Simulation summary

r²SCAN+rVV10 predicts that C2H2Cl4 in P21/c (at 1 GPa) has a volume per atom of 16.2 Å3/atom.

MS0 predicts that SrFe2Se6 in P-31m (at 0.5 GPa) has a near-Fermi-level density of states (DOS, window half-width ≈ 0.2 eV) of 0.391 states/eV per atom, a near-EF spin polarization of -26.88 % and a highest spin moment of any atom of 1.945 μ_B.

DFT (LDA) predicts that wadsleyite (Mg2SiO4) in Imma (+3.6% biaxial strain in the (001) plane) has a calculated band-gap energy of 4.37 eV. In experiments on unstrained Mg2SiO4 (forsterite, olivine, Pnma), the band gap is 8.8 eV (approximate).

GW (G0W0@r²SCAN) gives rhombohedral ordered In0.2Ga0.8P0.2As0.8 in R3m, No. 160 (at 6 gigapascals) a calculated band-gap energy of 1.36 eV.